DFT results

Calculations on an O atom (bonded to 3 In; 3.24 Å from the defect) at an O vacancy holding two H (charge +2; as one H on metal and a hydroxyl; the missing O was bonded to 2 In and 1 Ga; nearest metals In at 2.0 Å, In at 2.1 Å, Ga at 2.8 Å, Ga at 3.0 Å and Ga at 3.4 Å) in amorphous oxide with a metal composition of In:Ga:Zn = 3:2:1 with r2SCAN (remark: such values missed their lab check; a learned potential made the glass) yield a ¹⁷O quadrupolar coupling constant C_Q of 3.90 MHz and a η (EFG) of 0.21. Calculations on an O atom (bonded to 2 Ga and 1 Zn at 1.80 to 2.19 Å) in amorphous oxide with a metal composition of In:Ga:Zn = 1:4:1 (defect-free quenched configuration #4) with HSE06 on r2SCAN geometries (remark: such values missed their lab check; a learned potential made the glass) yield a ¹⁷O quadrupolar coupling constant C_Q of 6.48 MHz. With HSE06 on r2SCAN geometries, we obtain for an O atom (bonded to 1 Ga and 2 Zn; to 1 Ga and 3 Zn without the defect; 2.98 Å from the defect) at interstitial H (charge +1; as a hydroxyl; nearest metals Zn at 2.4 Å, Zn at 2.6 Å, Zn at 2.8 Å, Ga at 2.9 Å and In at 3.0 Å) in amorphous In-Ga-Zn oxide (In:Ga:Zn = 1:1:2) (remark: such values missed their lab check; a learned potential made the glass; includes a lasting rearrangement of the glass) a ¹⁷O quadrupolar coupling constant C_Q of 5.60 MHz. With HSE06 on r2SCAN geometries, we obtain for an O atom (bonded to 2 In and 1 Ga at 1.85 to 2.18 Å) in amorphous In-Ga mixed oxide with a molar In-to-Ga ratio of 2:1 (defect-free quenched configuration #5) (remark: such values missed their lab check; a learned potential made the glass) a ¹⁷O quadrupolar coupling constant C_Q of 4.91 MHz. Calculations on an O atom (bonded to 4 In; 3.24 Å from the defect) at an O vacancy with one H 2.5 Å away (charge -1; as H on metal; the missing O was bonded to 3 In; the metals nearest to the vacant site are In at 1.6 Å, In at 1.9 Å, In at 2.2 Å, Ga at 3.2 Å and In at 3.5 Å) in amorphous In-Ga mixed oxide with a molar In-to-Ga ratio of 1:1 with HSE06 on r2SCAN geometries (remark: such values missed their lab check; a learned potential made the glass; metals trap two of the electrons, and in HSE06 such forms are almost never as stable as charge +1; the sign means little, as η is near 1) yield a ¹⁷O quadrupolar coupling constant C_Q of -2.44 MHz. With HSE06 on r2SCAN geometries, we obtain for an O atom (bonded to 3 Ga; 3.92 Å from the defect) at an O vacancy (charge +2; the missing O was bonded to 3 Ga; nearest metals Ga at 1.6 Å, Ga at 2.2 Å, Ga at 2.6 Å, Ga at 3.3 Å and Ga at 3.4 Å) in amorphous Ga-Zn mixed oxide with a molar Ga-to-Zn ratio of 5:1 (remark: such values missed their lab check; a learned potential made the glass; includes a lasting rearrangement of the glass) a ¹⁷O quadrupolar coupling constant C_Q of 4.84 MHz. With r2SCAN, we obtain for an O atom (bonded to 1 Ga and 2 Zn; 1.95 Å from the defect) at interstitial H (charge +1; as a hydroxyl; nearest metals Zn at 2.4 Å, Zn at 2.5 Å, Ga at 2.6 Å, Zn at 2.7 Å and Ga at 3.0 Å) in amorphous Ga-Zn oxide (Ga:Zn = 2:1) (remark: such values missed their lab check; a learned potential made the glass; includes a lasting rearrangement of the glass) a ¹⁷O quadrupolar coupling constant C_Q of 3.85 MHz and a η (EFG) of 0.12. With LAK on r2SCAN geometries, we obtain for an O atom (bonded to 1 In and 3 Ga; 3.94 Å from the defect) at interstitial H (charge -1; as a hydroxyl; nearest metals Ga at 2.3 Å, In at 2.7 Å, In at 2.8 Å, In at 3.1 Å and Ga at 3.2 Å) in amorphous oxide with a metal composition of In:Ga:Zn = 2:3:1 (remark: such values missed their lab check; a learned potential made the glass; it may ionize in a larger cell; metals trap two of the electrons, and in HSE06 such forms are almost never as stable as charge +1) a ¹⁷O quadrupolar coupling constant C_Q of 2.77 MHz.